Computed values

## AlN, defect pair of Si replacing Al and Zr replacing Al, charge 0, spin 1, about C1 symmetry, nucleus: Al with 4 N at 1.84 to 1.91 Å, 3.19 Å from the atom with the most spin
HSE06 results
remark: the sign means little, as η is near 1
²⁷Al quadrupolar coupling constant: 3.31 MHz
η: 0.94

## corundum (Al$_2$O$_3$), defect pair of Si replacing Al and a native O interstitial, charge 0, spin 1/2, about C1 symmetry, nucleus: Al with 7 O at 1.87 to 2.15 Å, 1.87 Å from the atom with the most spin
r²SCAN on HSE06 geometries results
remark: this charge is never the stable one
²⁷Al quadrupolar coupling constant: 2.21 MHz
spin-up minus spin-down electron count in the atom's Voronoi cell: -0.006 electrons